tetragonal LaOs2Si2 (I4/mmm, no. 139) was studied in r2SCAN meta-GGA, where its bulk modulus K equals 139 GPa.

Within r2SCAN+rVV10, triclinic AgCuBr4 (P-1, no. 2) is found to have an enthalpy of formation of -0.33 eV atom⁻¹.

TiMoB4 (P6/mmm) (compare: mixture) was studied in PBEsol against the same mixture, where its PBEsol energy relative to the mixture of competing phases equals 56 meV/atom.

monoclinic LiAsSe (P2_1/m, no. 11) was studied in r2SCAN meta-GGA, where its enthalpy of formation equals -0.69 eV atom⁻¹.